Q: What does DD-RSH-CAM give for the Na<sub>In</sub> defect in cubic In<sub>3</sub>AlAs<sub>4</sub> (P-43m) (alloy with ordered site occupancies) (remark: a further charge may be stable)?
A: The minimum stable charge state is -2 e.

Q: What does HSE06 give for the Er<sub>W</sub> defect in 2H-WSe<sub>2</sub> (P6<sub>3</sub>/mmc) (remark: a charge may not be stable; not checked against measurements)?
A: The minimum stable charge state is -3 e.

Task: estimate the DD-RSH-CAM result for As on Pb's site in tetragonal PbTiO3 (P4mm) (remark: a lower state may be missing; a charge may not be stable; a further charge may be stable; this method missed its lab check).
Answer: minimum stable charge state -1 e

Task: estimate the DD-RSH-CAM result for the Ta<sub>Ge</sub> defect in α-GeTe (R3m) (remark: a further charge may be stable; this method missed its lab check).
Answer: minimum stable charge state 0.00 e

Task: estimate the DD-RSH-CAM result for the Ce<sub>Zr</sub> defect in baddeleyite (ZrO<sub>2</sub>) (remark: a charge may not be stable; not checked against measurements).
Answer: minimum stable charge state -2 e

Q: What does DD-RSH-CAM give for the Zr<sub>Al</sub> defect in CuAu-ordered GaAlAs<sub>2</sub> (P-4m2) (alloy with ordered site occupancies) (remark: a charge may not be stable; this method missed its lab check)?
A: The minimum stable charge state is -1 e.

Task: estimate the HSE06 result for the W<sub>i</sub> defect in c-BAs (remark: a lower state may be missing; this method missed its lab check).
Answer: minimum stable charge state 0.00 e

Task: estimate the DD-RSH-CAM result for the P<sub>i</sub> defect in orthorhombic GeAsSe (Pnna) (remark: a lower state may be missing; a further charge may be stable; this method missed its lab check).
Answer: minimum stable charge state -1 e